Computed values

Crystal  Symmetry  Case  Method  Surface energy per unit area [J/m2]
Ga2Si2O7  C2/m  (110) surface  r2SCAN  0.67